{"compound": "rhombohedral Sn2Zn2C3", "space_group": "#160", "method": "DFT-PBEsol", "density [g/cm³]": 6.689, "mean distance to the nearest neighbour [Å]": 2.104, "lattice constant a [Å]": 3.530, "lattice constant c [Å]": 27.90, "mean distance from the Zn site to its first shell of neighbours [Å]": 2.181}
{"compound": "Mn2CoPdNi4", "space_group": "Pmmm", "system": "on the lattice of Mn2PtPdNi4", "method": "DFT-PBEsol", "mean distance to the nearest neighbour [Å]": 2.530, "mean distance from the Co site to its 12 nearest neighbours [Å]": 2.538}
{"compound": "orthorhombic In3NPAs", "space_group": "#44", "method": "PBEsol+D3(BJ)", "bulk modulus [GPa]": 81}
{"compound": "TaV3Si3Ge", "space_group": "Pmm2", "method": "DFT-PBE", "density of states within about 0.2 eV of the Fermi level [states/eV per atom]": 0.649}
{"compound": "ZrHf4N5", "space_group": "I4/mmm", "method": "PET-OMat-S (machine-learned potential)", "remark": "without LO-TO splitting", "highest zone-center phonon frequency [cm⁻¹]": 515}
{"compound": "orthorhombic Zr3SrBa2O9", "space_group": "#25", "method": "HSEsol", "calculated band gap [eV]": 4.7}
{"compound": "orthorhombic Ge3Si5", "space_group": "#38", "method": "DFT (LDA)", "lattice constant a [Å]": 3.880, "lattice constant b [Å]": 7.753, "lattice constant c [Å]": 10.95, "density [g/cm³]": 3.614, "mean distance to the nearest neighbour [Å]": 2.362, "shortest distance from Si to its first shell of neighbours [Å]": 2.350}
{"compound": "monoclinic TaBiBa2O6", "method": "MACE-MPA-0+D3(BJ) (machine-learned potential)", "shear modulus (Hill average) [GPa]": 41.66, "Young's modulus (Hill average) [GPa]": 113.2, "energy relative to the Fm-3m structure [meV/atom]": -18.12, "Poisson's ratio (Hill average)": 0.359, "longitudinal speed of sound in a polycrystal [km/s]": 4.903, "transverse speed of sound in a polycrystal [km/s]": 2.299}